Calculated properties

InGaZnO<sub>4</sub> (amorphous), O atom (bonded to 2 In, 1 Ga and 1 Zn; 3.16 Å from the defect) at interstitial H (charge -1; as H on metal; nearest metals Zn at 1.7 Å, In at 2.1 Å, Zn at 2.9 Å, Ga at 3.0 Å and In at 3.2 Å) by r²SCAN (remark: not checked against measurements; a learned potential made the glass; usually not the lowest form at this charge; includes a lasting rearrangement of the glass; without the cell's charged background, about 0.2 eV higher per unit of positive charge; with the core hole its sign may differ) => O 1s binding energy shift in the initial-state approximation, relative to the O mean in the pristine film 0.04 eV, O 1s BE shift (initial state only, same atom, defective minus pristine) 0.17 eV